{"compound": "YAgHg", "space_group": "Pmmm, orthorhombic", "method": "r2SCAN+rVV10", "formation energy per atom [eV per atom]": -0.4}